DFT results

With PBEsol, we obtain for ScPt2Ga7 (Fmmm, no. 69) a density of states within about 0.4 eV of the Fermi level of 0.273 states/eV per atom.